Simulation summary

formula & space group & system & theory & remark & result \\
\hline
gas-phase dissociative electron attachment e⁻ + SeMeBr → SeMe + Br⁻ & - & - & r²SCAN-D4//ωB97X-D3(BJ) & not checked against measurements & thermochemical threshold E$_{th}$(0 K) -1.10 eV \\
niobium (Nb) & Im$\bar{3}$m & Sb substituting for Nb at the (112) coherent twin boundary, after sliding sideways from the ideal structure & PBEsol on r²SCAN geometries & not checked against measurements; the reference site may not be converged & segregation energy at the site closest to the fault plane (negative = bound) -0.070 eV \\
a-InGaZnO (In:Ga:Zn = 10:1:1) & - & In atom (bonded to 6 O at 2.07 to 2.58 Å), defect-free, quenched sample 2 & DFT-r2SCAN & such values missed their lab check, which had only other elements; a learned potential made the glass & indium-115 quadrupolar coupling C_Q 290 MHz; EFG asymmetry parameter η 0.62 \\
PtCuAsS$_2$ & Cmc2$_1$ & r2SCAN structure, axes a < c < b & r²SCAN + SOC & its Fermi surface is small, so slight doping could change this greatly; it has a gap, or nearly one, in some functional, so may be no metal & G/A (ballistic) across (001) 0.0146 ×10¹⁵ S/m²; G/A (ballistic) across (100) 0.0179 ×10¹⁵ S/m²; G/A (ballistic) across (010) 0.0129 ×10¹⁵ S/m²; G/A (ballistic) across (110) 0.0178 ×10¹⁵ S/m²; G/A (ballistic) across (101) 0.0171 ×10¹⁵ S/m²; G/A (ballistic) across (011) 0.0145 ×10¹⁵ S/m² \\
Al_4 supported on hydroxylated α-Al$_2$O$_3$ (0001) with 15.3 bridging OH/nm² & - & lowest heaped or upright form & r²SCAN+rVV10 & may include a change of the surface itself & shortest Al-Al distance in the cluster 2.49 Å; d$_{min}$(O_surf) 1.94 Å; Σq_Bader over the cluster atoms 0.41 e; total Hirshfeld spin moment of the cluster 0.0 μB; adhesion energy relative to the free cluster frozen in its supported geometry (positive = bound) 3.04 eV \\
the reaction Co(CO)(NO)* → Co(NO)* + CO* on Co/Si-terminated CoSi(100) precovered with 15.4 Si per nm² & - & 1.17 nm² cell & harmonic transition-state theory on optB88-vdW//rev-vdW-DF2 & the same calculation in rev-vdW-DF2 missed its lab check on clean surfaces' barriers; the surface itself rearranges & log10 of the backward rate constant in site⁻¹ s⁻¹ at 300 °C and unit coverages 5.7 \\
detachment of acac from SiH$_2$ in SiH$_2$OC(CH$_3$)(CHC(CH$_3$)(O))* on Ru(0001), with both fragments remaining adsorbed & - & acac: acetylacetonate & rev-vdW-DF2 & - & stretched O-Si bond length in the TS geometry (bond breaking) 2.42 Å; rigid-slab imaginary frequency at the first-order saddle point, given as a positive number 150 cm-1; net Bader charge of the adsorbate at the transition state -0.31 e; zero-point energy correction to the forward activation energy -0.06 eV \\
α-quartz SiO2 & P3221 & K migration by the interstitial mechanism, path: the lowest for long-range travel along one line, charge +1 & DFT-PBEsol & depends on the cell's size; not checked against measurements & minimum eigenvalue of ΔP$_{ij}$ = P$_{ij}$(saddle) − ⟨P$_{ij}$(ground state)⟩, averaged over orientations, P being the elastic dipole tensor (positive for expansion) -3.4 eV; intermediate principal value of the saddle-point elastic dipole tensor relative to the orientation-averaged ground state (positive = expansive) 0.8 eV; largest principal value of the saddle-point elastic dipole tensor relative to the orientationally averaged ground-state dipole tensor (positive for lattice expansion) 4.7 eV \\